DFT results

[r2SCAN+D4] 1T-hafnium ditelluride (#164): shear modulus of elasticity = 19 GPa, tensile modulus = 45 GPa
[r2SCAN] LaSi2 (P42/mmc): shear modulus of elasticity = 37 GPa, tensile modulus = 96 GPa